{"formula": "RhAuCuZn(110) slab", "sg": "F-43m", "case": "8.5 Å film", "xc": "hybrid DFT (HSE06)", "DOS near EF (about ±0.2 eV) [states/eV per atom]": 0.191}
{"formula": "TaCo2Cu", "sg": "P4/mmm", "case": "Zr on the Ta site, 1 in 8", "xc": "HSEsol", "remark": "doubtful: the average over energy may be far from the value at the Fermi level itself, and can even change the other way", "DOS near EF (about ±0.4 eV) [states/eV per atom]": 0.134}
{"formula": "wurtzite InN", "sg": "P63mc", "case": "Ta substituting for In, 1 in 18", "xc": "DFT (r2SCAN)", "lattice parameter a [Å]": 3.549, "length of lattice vector c [Å]": 5.752, "average of the 4 shortest interatomic distances from the doping site [Å]": 1.966, "volume change per atom [%]": 0.612}
{"formula": "HfZrMoIr", "sg": "F-43m", "xc": "MACE-MPA-0 (machine-learned potential)", "shear modulus (VRH average) [GPa]": 105.3, "modulus of elasticity (Hill average) [GPa]": 272.1, "C11 [GPa]": 404.6, "C12 [GPa]": 125.0, "C44 [GPa]": 86.94, "ν_VRH": 0.292}
{"formula": "CaMgGa3(100) slab", "sg": "I-4m2", "case": "8.5 Å film", "xc": "AM05", "remark": "doubtful", "DOS near EF (about ±0.2 eV) [states/eV per atom]": 0.380}
{"formula": "CuIn2Te4", "sg": "P-42m", "xc": "hybrid DFT (HSE06)", "DOS near EF (about ±0.4 eV) [states/eV per atom]": 0.511}
{"formula": "ordered Cd0.8Hg0.2Se0.2Te0.8", "sg": "I-4", "case": "In on the Cd site, 25% In", "xc": "DFT (r2SCAN)", "computed largest energy gap near the Fermi level [eV]": 0.336, "computed electronic gap between occupied and empty levels [eV]": 0.000}
{"formula": "Sc8InS4", "sg": "I4/m", "case": "neutral S vacancy, 26-atom cell, from the pure elements", "xc": "MACE-MPA-0 (machine-learned potential)", "formation energy E_f [eV]": 3.94}
{"formula": "CrPd2Au", "sg": "P4/mmm", "xc": "PBEsol+DMFT", "maximum dynamically screened moment of a d shell in the paramagnetic state [μB]": 4.304, "largest instantaneous d-shell magnetic moment [μB]": 4.397}
{"formula": "W2RuIr", "sg": "C2/m", "xc": "PET-OMAD-S (machine-learned potential)", "shear modulus (VRH average) [GPa]": 149.3, "modulus of elasticity (Hill average) [GPa]": 387.2, "highest Γ-point phonon frequency of the simulation cell [cm⁻¹]": 242.2, "formation energy referenced to the Pmma phases of WIr and WRu [meV/atom]": -13.15, "ν_VRH": 0.297, "aggregate compressional wave velocity VP [km s⁻¹]": 5.246}
{"formula": "La5TlSe3S", "sg": "Cm", "xc": "DFT (r2SCAN)", "Se–neighbour distance averaged over the 6 closest atoms [Å]": 3.085, "S–neighbour distance averaged over the 6 closest atoms [Å]": 3.034}
{"formula": "L12 TaCo3", "case": "Sb on the Ta site, 1 in 8", "xc": "hybrid DFT (HSE06)", "DOS near EF (about ±0.4 eV) [states/eV per atom]": 0.343}
{"formula": "MgYAl(10-10) slab", "sg": "P63/mmc", "case": "17.4 Å film", "xc": "DFT (r2SCAN)", "vacuum work function [eV]": 3.55}
{"formula": "ordered Hf0.5Ti0.5Zn", "sg": "Fm-3m", "case": "neutral Zn vacancy, 32-atom cell, from the pure elements", "xc": "hybrid DFT (HSE06)", "remark": "doubtful: it includes the strain energy of another functional's geometry", "formation energy E_f [eV]": 1.97}
{"formula": "ordered Hf2Sn0.5Ge0.5(101) slab", "sg": "P4/mcc", "case": "8.4 Å film", "xc": "DFT (r2SCAN)", "DOS near EF (about ±0.2 eV) [states/eV per atom]": 0.648}
{"formula": "ZrPtSe2Te2", "sg": "P-3m1", "case": "neutral Te self-interstitial, 24-atom cell", "xc": "DFT (LDA)", "DOS near EF (about ±0.4 eV) [states/eV per atom]": 0.417}